- BaNiSe2O8 (space group R-3): PBE0 computed energy band gap 5.8 eV
- orthorhombic ordered RbCuS0.5Te0.5 (space group Amm2, orthorhombic), -1.5% uniaxial strain parallel to [010]: PET-MAD-S 1.6 (machine-learned potential) atomic volume 34 Å^3/atom